Simulation summary

Task: estimate the transition-state theory on rev-vdW-DF2//r²SCAN+rVV10 result for the reaction Mo(CO)6 → Mo(CO)5* + CO at a full inhibitor layer of 1-octanethiol (bound by OctSH + OH* → C8H17S* + H2O; 4.5 per nm²) on amorphous Al2O3 with 7.2 OH/nm² (1.11 nm² cell, gas at 10 Pa) (remark: not checked against measurements; from a constrained structure, not a true saddle; one patch of a glass that a learned potential made; the slab has a lower form; with estimated vibrations).
Answer: log10[k(250 °C)/s⁻¹] for the adsorbed precursor state reacting -33.1

Task: estimate the transition-state theory on optB88-vdW//r²SCAN+rVV10 result for the reaction [C6H5N]H* + Ta(NtBu)(NMe2)3 → [C6H5N]Ta(NtBu)(NMe2)2* + HNMe2 (Ta(NtBu)(NMe2)3 = (tert-butylimido)tris(dimethylamido)tantalum) at a full inhibitor layer of aniline (bound by aniline → C6H6N* + ½ H2; 1.9 per nm²) on bare Ru(0001) slab (1.57 nm² cell, gas at 10 Pa) (remark: not checked against measurements; with estimated vibrations).
Answer: log10[k(250 °C)/s⁻¹] for the adsorbed precursor state reacting 2.6

Q: What does transition-state theory on optB88-vdW//r²SCAN+rVV10 give for the reaction O-H* + Ru(C6H6)(chd) → O-Ru(chd)(C6H6·H)* (Ru(C6H6)(chd) = (benzene)(1,3-cyclohexadiene)ruthenium) on amorphous TiO2 with 4.1 OH/nm² (1.46 nm² cell, gas at 10 Pa) (remark: r2SCAN+rVV10 missed its lab check on sticking probabilities; a lower path may exist; one patch of a glass that a learned potential made; with estimated vibrations)?
A: The log10[k(250 °C)/s⁻¹] for the adsorbed precursor state reacting is 0.6.

Q: What does transition-state theory on rev-vdW-DF2//r²SCAN+rVV10 give for the reaction O-H* + Ru(PhEt)(Et-chd) → O-Ru(Et-chd)(PhEt·H)* (Ru(PhEt)(Et-chd) = (1-ethyl-1,4-cyclohexadiene)(ethylbenzene)ruthenium) on β-Si3N4(0001) with 6.0 OH and 6.0 NH per nm² (1.50 nm² cell, gas at 10 Pa) (remark: this method missed its lab check on sticking probabilities; a lower path may exist; the slab has a lower form; with estimated vibrations)?
A: The log10[k(250 °C)/s⁻¹] for the adsorbed precursor state reacting is 0.9.

Q: What does transition-state theory on optB88-vdW//r²SCAN+rVV10 give for the reaction Mo(PhEt)2 → Mo(PhEt)* + PhEt* (Mo(PhEt)2 = bis(ethylbenzene)molybdenum) at a full inhibitor layer of ethanol (bound by EtOH → C2H5O* + ½ H2; 6.7 per nm²), less one molecule per cell, on bare (100) face of TiN (1.78 nm² cell, gas at 10 Pa) (remark: not checked against measurements; from a constrained structure, not a true saddle; with estimated vibrations)?
A: The log10[k(250 °C)/s⁻¹] for the adsorbed precursor state reacting is -20.5.

Task: estimate the transition-state theory on rev-vdW-DF2//r²SCAN+rVV10 result for the reaction N-H* + MoOF4 → N-MoF4(OH)* on AlN(0001) with 3/4 ML NH2 and 1/4 ML NH3 on the top-layer Al atoms (1.00 nm² cell, gas at 10 Pa) (remark: this method missed its lab check on sticking probabilities; a lower path may exist; includes a surface proton's move; other bonds change too; the polar slab has an unscreened field; with estimated vibrations).
Answer: log10[k(250 °C)/s⁻¹] for the adsorbed precursor state reacting 7.2

Task: estimate the transition-state theory on HSE06-D3(BJ)//r²SCAN+rVV10 result for the reaction Ge-H* + Si2H6 → Ge-SiH2(SiH3)* + H2 on hydrogen-passivated Si0.5Ge0.5(100)-(2×1) surface with a single H on every dimer atom (1.22 nm² cell, gas at 10 Pa) (remark: r2SCAN+rVV10 missed its lab check on sticking probabilities; one random arrangement of the alloy).
Answer: log10[k(250 °C)/s⁻¹] for the adsorbed precursor state reacting -6.4

Q: What does transition-state theory on rev-vdW-DF2//r²SCAN+rVV10 give for the reaction Ge2H6 → GeH3* + GeH3* on Ge(100)-(2×1), with one H on each dimer atom (1.28 nm² cell, gas at 10 Pa) (remark: this method missed its lab check on sticking probabilities; with estimated vibrations)?
A: The log10[k(250 °C)/s⁻¹] for the adsorbed precursor state reacting is -9.3.

Q: What does transition-state theory on rev-vdW-DF2//r²SCAN+rVV10 give for the reaction [C7H18NSi]* + Hf(NMe2)4 → NMe2* + [C7H18NSi]Hf(NMe2)3* (Hf(NMe2)4 = tetrakis(dimethylamido)hafnium) at a full inhibitor layer of (diethylamino)trimethylsilane (bound by SiMe3(NEt2) → SiC7H18N* + ½ H2; 2.0 per nm²) on bare W(110) slab (1.48 nm² cell, gas at 10 Pa) (remark: not checked against measurements; an unconfirmed saddle; its electronic state is in doubt; with estimated vibrations)?
A: The log10[k(250 °C)/s⁻¹] for the adsorbed precursor state reacting is -14.4.

Q: What does transition-state theory on rev-vdW-DF2//r²SCAN+rVV10 give for the reaction O-H* + Ti(NMe2)4 → O-Ti(NMe2)3* + HNMe2 (Ti(NMe2)4 = tetrakis(dimethylamido)titanium) on amorphous SiO2 with 4.1 OH/nm² (1.45 nm² cell, gas at 10 Pa) (remark: this method missed its lab check on sticking probabilities; a higher saddle may lie on the way; an unconfirmed saddle; one patch of a glass that a learned potential made; the saddle may be that of another motion; the slab has a lower form; with estimated vibrations)?
A: The log10[k(250 °C)/s⁻¹] for the adsorbed precursor state reacting is 9.8, the lg(k_rev/s⁻¹), T = 250 °C is 11.2 and the log10 of the fraction of impinging molecules that react at 250 °C is -0.4.

Q: What does transition-state theory on rev-vdW-DF2//r²SCAN+rVV10 give for the reaction Hf(NMe2)4 → C8H23HfN4* + H* (by C-H scission; Hf(NMe2)4 = tetrakis(dimethylamido)hafnium) on native-oxide model for ruthenium consisting of a disordered RuO2 layer on Ru(0001) with 3.8 OH per square nanometre (1.57 nm² cell, gas at 10 Pa) (remark: this method missed its lab check on sticking probabilities; a structure isn't fully relaxed; includes a change of the surface's moments; includes a rearrangement of the surface; its electronic state is in doubt; one patch of a glass that a learned potential made; with estimated vibrations)?
A: The log10[k(250 °C)/s⁻¹] for the adsorbed precursor state reacting is 4.8.

Q: What does transition-state theory on optB88-vdW//r²SCAN+rVV10 give for the reaction [C5H13O2Si]* + Ru(EtCp)2 → EtCp* + [C5H13O2Si]Ru(EtCp)* (Ru(EtCp)2 = bis(ethylcyclopentadienyl)ruthenium) at a full inhibitor layer of trimethoxy(propyl)silane (bound by Si(nPr)(OMe)3 → SiC5H13O2* + CH2O* + ½ H2; 2.0 per nm²) on bare Mo(110) slab (1.54 nm² cell, gas at 10 Pa) (remark: not checked against measurements; from a constrained structure, not a true saddle; with estimated vibrations)?
A: The log10[k(250 °C)/s⁻¹] for the adsorbed precursor state reacting is -25.1.

Task: estimate the transition-state theory on rev-vdW-DF2//r²SCAN+rVV10 result for the reaction O-H* + HfCp(OMe)3 → O-Hf(OMe)3* + CpH (HfCp(OMe)3 = (cyclopentadienyl)trimethoxohafnium) on OH-covered wurtzite CoO(0001) (5.7 bridging OH/nm²) as a model for the native oxide on Co (1.40 nm² cell, gas at 10 Pa) (remark: this method missed its lab check on sticking probabilities; includes a rearrangement of the surface; other bonds change too; this method nearly closes the oxide's gap; with estimated vibrations).
Answer: log10[k(250 °C)/s⁻¹] for the adsorbed precursor state reacting 8.8

Q: What does transition-state theory on ωB97M-V//r²SCAN+rVV10 give for the reaction BuCCH → C6H9* + H* (by C-H scission; BuCCH = 1-hexyne) on amorphous HfO2 with 6.7 OH per nm² (1.19 nm² cell, gas at 10 Pa) (remark: r2SCAN+rVV10 missed its lab check on sticking probabilities; one patch of a glass that a learned potential made; with estimated vibrations)?
A: The log10[k(250 °C)/s⁻¹] for the adsorbed precursor state reacting is -0.7.

Q: What does transition-state theory on ωB97M-V//r²SCAN+rVV10 give for the reaction aniline → NHPh* + H* (by N-H scission) on amorphous Ta2O5 with 4.7 OH/nm² (1.27 nm² cell, gas at 10 Pa) (remark: r2SCAN+rVV10 missed its lab check on sticking probabilities; one patch of a glass that a learned potential made; the slab has a lower form; with estimated vibrations)?
A: The log10[k(250 °C)/s⁻¹] for the adsorbed precursor state reacting is -0.8.

Task: estimate the transition-state theory on HSE06-D3(BJ)//r²SCAN+rVV10 result for the reaction Hf(MeCp)2Me2 → Hf(MeCp)2Me* + Me* (Hf(MeCp)2Me2 = dimethylbis(methylcyclopentadienyl)hafnium) on hydroxylated monoclinic ZrO2(-111) with 4.5 bridging OH nm⁻² (1.33 nm² cell, gas at 10 Pa) (remark: r2SCAN+rVV10 missed its lab check on sticking probabilities; with estimated vibrations).
Answer: log10[k(250 °C)/s⁻¹] for the adsorbed precursor state reacting 6.6

Task: estimate the transition-state theory on optB88-vdW//r²SCAN+rVV10 result for the reaction Ru(EtCp)2 → Ru(EtCp)* + EtCp* (Ru(EtCp)2 = bis(ethylcyclopentadienyl)ruthenium) at a full inhibitor layer of butanethiol (bound by BuSH → C4H9S* + ½ H2; 6.1 per nm²) on bare Co(0001) slab (1.47 nm² cell, gas at 10 Pa) (remark: not checked against measurements; a surface atom is drawn up, over an unknown barrier; from a constrained structure, not a true saddle; the top may be a constrained point on the way into the layer; with estimated vibrations).
Answer: log10[k(250 °C)/s⁻¹] for the adsorbed precursor state reacting -30.7

Q: What does transition-state theory on optB88-vdW//r²SCAN+rVV10 give for the reaction SiMe2(tBu)(NMe2) → SiMe2(tBu)* + NMe2* (SiMe2(tBu)(NMe2) = (tert-butyl)(dimethylamino)dimethylsilane) on bare Cu(111) slab (0.88 nm² cell, gas at 10 Pa) (remark: r2SCAN+rVV10 missed its lab check on sticking probabilities; with estimated vibrations)?
A: The log10[k(250 °C)/s⁻¹] for the adsorbed precursor state reacting is -8.4.

Task: estimate the transition-state theory on optB88-vdW//r²SCAN+rVV10 result for the reaction MoCl5 → MoCl4* + Cl* at a full inhibitor layer of 3-hexyne (bound by hexyne + H* → C6H11*; 2.7 per nm²), less one molecule per cell, on a-MoO3 with 4.1 OH/nm² (Mo native oxide model) (1.46 nm² cell, gas at 10 Pa) (remark: not checked against measurements; one patch of a glass that a learned potential made; the top may be a constrained point on the way into the layer; with estimated vibrations).
Answer: log10[k(400 °C)/s⁻¹] for the adsorbed precursor state reacting 10.3

Q: What does transition-state theory on HSE06-D3(BJ)//r²SCAN+rVV10 give for the reaction Si-H* + Hf(NMe2)4 → Si-NMe2* + HfH(NMe2)3 (Hf(NMe2)4 = tetrakis(dimethylamido)hafnium) on 4H-SiC(0001), with one H on each top Si atom (0.98 nm² cell, gas at 10 Pa) (remark: r2SCAN+rVV10 missed its lab check on sticking probabilities; on the hexagonally stacked one of this polytype's two terraces; with estimated vibrations)?
A: The log10[k(250 °C)/s⁻¹] for the adsorbed precursor state reacting is -8.6.

Q: What does transition-state theory on optB88-vdW//r²SCAN+rVV10 give for the reaction MoOCl4 → MoOCl3* + Cl* on a-WO3 surface (4.1 OH nm⁻²) representing the native oxide of tungsten (1.46 nm² cell, gas at 10 Pa) (remark: r2SCAN+rVV10 missed its lab check on sticking probabilities; one patch of a glass that a learned potential made; with estimated vibrations)?
A: The log10[k(250 °C)/s⁻¹] for the adsorbed precursor state reacting is 6.3.